| compound | symmetry | system | theory | remark | result |
|---|---|---|---|---|---|
| AgIn3Sb2Te2 | P-4m2 | temperature: 300 | HSE06 | k-mesh untested | phonon thermal conductivity in the direction of highest conductivity at 300 K from HSE06 Boltzmann transport calculations 3.98 W/m-K; κ_L,avg (300 K, isotopically pure, BTE, HSE06) 3.45 W/m-K; BTE-calculated a-axis lattice thermal conductivity κ_L at T = 300 K at the HSE06 level 3.98 W/m-K; bb component of the lattice thermal conductivity tensor at 300 K (BTE with HSE06 force constants) 3.98 W/m-K; c-axis lattice thermal conductivity at 300 K from the Boltzmann transport equation with HSE06 2.35 W/m-K |
| VSiO4 | I41/amd | - | r²SCAN | - | bulk modulus B 225 GPa |
| LiGaSi2Se6 | Cc | - | HSEsol | - | net magnetization 0.00 μ_B/atom |
| SmMnSi | #129 | - | r²SCAN | 4f moments left out | maximum magnetic moment on an individual atom 3.69 μB; μ_0M 0.00 T; abs(P(E_F)) 0.00 %; energy gain of the FM state over the most stable alternative spin configuration -180 meV per magnetic atom |
| Co₃AuSb₁₂ | #148 | - | r2SCAN+rVV10 | - | volume per atom 24.4 A^3/atom |
| Hf₃Ni₃Sb₄ | #220 | - | TASK | - | theoretical E_g^dir − E_g (TASK) 0.17 eV |
| Zr₆MnTe₂ | #189 | wavelength: 633, thickness: 10 | r2SCAN, for the best-conducting or the mean polarisation | above a zero of ε1 at 0.94 eV that is too damped to count | energy ħω_pl of the lowest plasma resonance (highest-conductivity or mean polarisation) 17.65 eV |
| In₂Se | #164 | - | r2SCAN+rVV10 | - | bulk modulus B 36 GPa |
| NiGa₅ | #140 | - | PBEsol | - | volume per atom 15.6 A^3/atom |
| CuCo5S8 | F-43m | - | revTPSS | the magnetic order is undecided | net magnetization 0.14 μ_B/atom |
| Nb₄VO₁₂ | #1 | - | r2SCAN+U | the magnetic order is undecided | maximum magnetic moment on an individual atom 0.76 μB; μ_0M 0.05 T; energy gain of the FM state over the most stable alternative spin configuration 0.0 meV per magnetic atom |
| CuIn₅Te₈ | #111 | - | perturbation theory (r2SCAN) | - | AMSET input high-frequency relative permittivity 10.0 |